First-principles data

| formula | space group | case | functional | remark | shortest K–N bond length, q = -1 [angstrom] | shortest K–N bond length, q = -3 [angstrom] |
|---|---|---|---|---|---|---|
| Al$_7$BN$_8$ | Cm | interstitial K (K$_\text{i}$), alloy with an ordered atomic arrangement | r2SCAN | the guest may have taken a host atom's site; this charge state isn't settled | 2.38 | 2.36 |